Computed values

formula	case	functional	remark	spin-up minus spin-down s-electron count in the atomic PAW sphere [electrons]	p-orbital spin population in the atom's PAW sphere [electrons]	spin-up minus spin-down d occupation in the atom's PAW sphere [electrons]
InGaZnO4 in the amorphous state	Zn atom (neighbours O at 1.90, 1.94, 2.10 and 2.17 Å; nearest metal Zn at 2.65 Å; 2.21 Å from the defect) at an O vacancy (charge +1; the missing O was bonded to 1 In, 1 Ga and 2 Zn; nearest metals Ga at 1.9 Å, Zn at 2.2 Å, Zn at 2.3 Å, In at 2.5 Å and Zn at 3.3 Å)	HSE06 on r2SCAN geometries	a learned potential made the glass; it may ionize in a larger cell; this form is never the stable one in HSE06	0.005	0.005	0.008